DFT results

Calculations on a substitutional C impurity at the N site (C(N)) (next to 2 In and 4 Sc) in InN2Sc in P4/mmm (1 of 16 replaced) with PBE yield an energy of substitution of 3.21 eV.

With RPBE, we obtain for a substitutional Pb impurity at the Na site (Pb(Na)) in In3NaP4Sr in P-43m (1 of 4 replaced) (remark: doubtful: it includes the strain energy of another functional's geometry) an energy of substitution of 1.99 eV.

With PBEsol, we obtain for a substitutional Si impurity at the C site (Si(C)) in CN2Zr3 in P-1 (1 of 4 replaced) (remark: doubtful: it includes the strain energy of another functional's geometry) an energy of substitution of 3.54 eV.

Calculations on In substituting for Sn in Na3Sn in I4/mmm (1 in 8) with PBEsol (remark: doubtful) yield an energy of substitution of 0.40 eV.

With MACE-MPA-0+D3(BJ) (machine-learned potential), we obtain for a substitutional Br impurity at the Cl site (Br(Cl)) in beta-zirconium chloronitride (1 of 8 replaced) an energy of substitution of 0.39 eV.

Calculations on a substitutional O impurity at the N site (O(N)) (site 1 of 4) in alpha-trisilicon tetranitride in P31c (1 of 16 replaced) with PBE yield an energy of substitution of 0.72 eV.

With PBE+D3(BJ), we obtain for Cl substituting for S in 1T-TaS2 in P-3m1 (1 in 18) an energy of substitution of -0.54 eV.

With PBE, we obtain for Ca substituting for Pb in PbFe2ZrO6 in R3 (1 in 4) an energy of substitution of -4.37 eV.

Calculations on P substituting for O (next to 2 Nb) in ZrNbO4 in P-4m2 (1 in 16) with PBEsol (remark: doubtful: it includes the strain energy of another functional's geometry) yield an energy of substitution of 5.67 eV.

Calculations on a substitutional P impurity at the C site (P(C)) (site 2 of 3) in C3W2Zr2 in R3m (1 of 12 replaced) with PET-MAD-S 1.6 (machine-learned potential) yield an energy of substitution of 0.81 eV.

Calculations on a substitutional vanadium impurity at the Ge site (4-fold site) in γ-trigermanium tetranitride in Fd-3m (1 of 12 replaced) with LDA yield an energy of substitution of -0.52 eV.

With PBEsol, we obtain for a substitutional Hf impurity at the Zr site (Hf(Zr)) in C2WZr in R-3m (1 of 7 replaced) (remark: doubtful) an energy of substitution of -0.16 eV.